With PBE, we obtain for monoclinic ordered Mg₀.₄Zn₀.₆O (space group Cm) ((001) in-plane biaxial strain of -1.5%, no out-of-plane cell relaxation) a mean electron effective mass of 0.25 m_e.
With HSEsol, we obtain for tetragonal CaFe₂S₄ (space group I4₁/amd) (at 6 gigapascals) a largest spin moment on one atom of 1.214 μB.
Calculations on a freestanding sheet of Mo₃S₅Te (+2% equibiaxial in-plane strain) with PBE yield a mean electron effective mass of 0.44 m_e.
Calculations on trigonal C₅Ge₃Si₆Sn₂ (space group P3m1) with rev-vdW-DF2 yield a density of states within about 0.4 eV of the Fermi level of 0.170 states/eV per atom.